Simulation summary

r2SCAN+rVV10 predicts that a Ru atom (bonded to 4 O) of intact adsorbed RuO4 on hydroxylated monoclinic HfO2(001) surface (7.6 bridging OH/nm²) (surface concentration Γ = 0.95 nm⁻²) has a min. Ru-O bond distance of 1.68 Å, a longest Ru-O bond distance of 1.72 Å and a z − z(top heavy atom of the adsorbate-free surface) of 2.2 Å.